Computed values

compound & system & theory & remark & result \\
\hline
uncovered AlN (10$\bar{1}$0) crystal face & etch step *AlCl + HCl(g) → *AlCl-Cl + H (on 1 N) (HCl splitting its H-Cl bond; once the site has reacted with 1 HCl), 0.93 nm² cell & r²SCAN+rVV10 & other bonds change too; the product isn't quite the equation's & zero-point energy correction to the reaction energy relative to the separated reactants 0.14 eV \\
Si$_{0.5}$Ge$_{0.5}$(100)-(2×1), with one H on each dimer atom & etch step H(g) → H (on its neighbour Si), with the surface's Si-Si parted (the first reaction of H• near the Ge-Si dimer bond of (*Ge)2(*SiH)GeH), 1.22 nm² cell & r²SCAN+rVV10 & one random arrangement of the alloy & ZPE correction to the reaction energy (separated reactants → product) 0.19 eV \\
non-crystalline SiO$_2$ carrying 4.1 Si-CH$_3$ moieties per nm² & etch step (*O)2Si(CH3)2 + HCl(g) → (*O)2SiCl(CH3) + CH4(g) (HCl replacing CH3), at the Si that starts bonded to O at 1.64, O at 1.65, C at 1.84 and C at 1.85 Å, whose 1.84 Å bond breaks, 1.45 nm² cell & r²SCAN+rVV10 & may include the release of crowding strain; one patch of a glass that a learned potential made; one site of one small amorphous model & zero-point correction ΔE$_{ZPE}$ to the energy of reaction from isolated reactants to isolated products 0.04 eV \\
hydrogen-passivated silicon (001) surface with 2×1 periodicity & reaction BH3(g) + H* → BH2* + H2(g) (exchange with a surface group; the two bonds swap partners) at a surface Si atom, 2.36 nm² cell & r²SCAN+rVV10 & other bonds change too & difference in zero-point energy between the separated products and the separated reactants (products minus reactants) -0.09 eV \\
clean Ta(110) surface & etch step HCl(g) → Cl (on 3 Ta) + H (on 3 Ta) (HCl breaking its H-Cl bond), 1.23 nm² cell & r²SCAN+rVV10 & - & ZPE correction to the reaction energy (separated reactants → product) 0.04 eV \\
otherwise H-covered 3C-SiC(001)-2×1 & reaction C2H2(g) → C2H2* (addition to dangling bonds; one C atom bonds to each site) at the two atoms of one dimer (bare Si and bare Si), 1.52 nm² cell & r²SCAN+rVV10 & - & ZPE correction to the reaction energy, separated reactants → product 0.17 eV \\
otherwise hydrogen-covered Ge$_{0.875}$Sn$_{0.125}$(001)-(2×1) surface, epitaxially strained to the Ge lattice parameter (−1.9%) & reaction Cl* + H* → HCl(g) (recombinative desorption) at neighbouring atoms of two dimers in one row (Ge-Cl and Ge-H), 2.56 nm² cell & r²SCAN+rVV10 & one random arrangement of the alloy & zero-point energy correction to the reaction energy to the separated products -0.06 eV \\
amorphous SiOCN with 11 at.% H (Si$_{40}$O$_{40}$N$_{18}$C$_{10}$H$_{14}$ model) & reaction Si-C + NH3 → Si-NH2 + H-C of one molecule with one Si-C bond, at one 1.98 Å bond picked for a low transition state and for a low product, with the attacked Si bonded to 2 O, 1 N and 1 C, and the leaving C to 2 H and 2 Si at angles of 97°, 109° and 140° to the bond & r²SCAN+rVV10 & the glass is a bond-switching model & reaction-energy zero-point correction ΔZPE (free gas and pristine glass as reference) 0.10 eV \\
amorphous HfO2 with 6.7 F per nm² & ligand transfer F* + Hacac → acac* + HF, which hands acac to a top Hf atom (originally bonded to 5 F and 1 O), 1.19 nm² cell & r²SCAN+rVV10 & one patch of a glass that a learned potential made; the product has a lower form; the surface is metastable, as it has a lower form & reaction ZPE change, ΔZPE_rxn (separated products minus separated reactants) -0.12 eV \\
Ru(0001) bearing 6.0 terrace Cl per nm² & etch step *RuCl2 + *Cl → RuCl3(g) (the Ru is an adatom, and takes Cl from the terrace), 1.01 nm² cell & r²SCAN+rVV10 & the open-shell product is less sure & zero-point correction to the reaction energy to the separated products -0.04 eV \\
F-terminated α-Al$_2$O$_3$(0001) (15.3 F/nm²) & ligand transfer F* + BBr3 → Br* + BFBr2, which hands Br to a top Al atom (originally bonded to 3 O and 3 F), 1.37 nm² cell & r²SCAN+rVV10 & a surface atom is also pulled from its site; the product has a lower form & reaction ZPE change, ΔZPE_rxn (separated products minus separated reactants) 0.00 eV \\
clean Co(0001) surface & etch step XeF2(g) → F (on 3 Co) + XeF (on 2 Co) (XeF2 breaking its Xe-F bond), 0.84 nm² cell & r²SCAN+rVV10 & - & ZPE correction to the reaction energy (separated reactants → product) 0.00 eV \\